Computed values

Within HSE, orthorhombic Cs2F5Sb in Cmcm is found to have a calculated energy gap of 6.26 eV.

Within HSE, BaZn(CO3)2 in R-3c is found to have a calculated energy gap of 5.89 eV.

Within r2SCAN+U, orthorhombic FMn2O3 in Amm2 is found to have a calculated energy gap of 0.64 eV.

Within HSE, trigonal Br9Cs2In3 in P-3m1 is found to have a calculated energy gap of 1.88 eV.

orthorhombic ClLu3O4 in Cmcm was studied in HSE, where its calculated energy gap equals 5.56 eV.

monoclinic As4Be3K2Si in Cm was studied in HSE, where its calculated energy gap equals 0.59 eV.

Within r²SCAN, Tl4(OCN)Cl3 in R3m is found to have a calculated energy gap of 2.72 eV.

trigonal Ag2MgTe2 in P-3m1 was studied in HSE, where its calculated energy gap equals 1.31 eV.

Within r2SCAN+rVV10, rhombohedral Al2CO4Sc2 in R3m is found to have a calculated energy gap of 1.65 eV.

LaAlF6 in R-3m was studied in HSE, where its calculated energy gap equals 8.62 eV.

Within HSE, tetragonal BeCuN in I4/mmm is found to have a calculated energy gap of 0.93 eV.

monoclinic O46Sm30 in Cm was studied in r²SCAN (remark: 4f levels left out), where its calculated energy gap equals 4.07 eV.

orthorhombic FFeO in Pna2_1 was studied in HSE, where its calculated energy gap equals 3.57 eV.

Within HSE, rhombohedral SnTe2Tl2 in R-3m is found to have a calculated energy gap of 0.24 eV.

Within r2SCAN+rVV10, hexagonal NaPo in P6_3/mmc is found to have a calculated energy gap of 0.00 eV.

L10 FeGaNi2 in I4/mmm was studied in GGA-PBE, where its calculated energy gap equals 0.00 eV.

BaCu2SnSe4 in Ama2 was studied in HSEsol, where its calculated energy gap equals 1.62 eV. In the lab, BaCu2SnSe4 (Ama2) shows a band gap of 1.72 eV (orthorhombic).

Within r2SCAN+D4, (Br2)(NH3)2 in R-3m is found to have a calculated energy gap of 2.72 eV.

trigonal Li2N2Sn in P-3m1 was studied in r²SCAN, where its calculated energy gap equals 2.54 eV.

Within evGW0, MgC2 in C2/c is found to have a calculated energy gap of 6.24 eV.

Within r²SCAN, tetragonal Mn3Si2 in I4/mmm is found to have a calculated energy gap of 0.00 eV.

hexagonal MoN2Zn in P-6m2 was studied in HSE, where its calculated energy gap equals 0.00 eV.

Within r2SCAN+U, KAgNiF5 in Pmmm is found to have a calculated energy gap of 1.17 eV.

Within r²SCAN, Bi2B3O6(PO4) in P1 is found to have a calculated energy gap of 4.59 eV.

Within HSE, HgAl2Te4 in I-4 is found to have a calculated energy gap of 1.92 eV.

tetragonal Cl2O2U in I4/mmm was studied in HSE, where its calculated energy gap equals 2.92 eV.

Within HSE, tetragonal Ba4MgSb2Te2 in P-4m2 is found to have a calculated energy gap of 0.42 eV.

rhombohedral AsK2Li3Te in R-3m was studied in HSE, where its calculated energy gap equals 0.54 eV.

Within r2SCAN+rVV10, Bi2HgO2Br2 in I4/mmm is found to have a calculated energy gap of 1.12 eV.

tetragonal ordered CuI0.5Cl0.5 in P-4m2 was studied in HSE, where its calculated energy gap equals 2.33 eV.

Within HSE, PtI2 in R-3 is found to have a calculated energy gap of 2.04 eV.

magnesite (CMgO3) was studied in DD-r2SCANH, where its calculated energy gap equals 9.73 eV.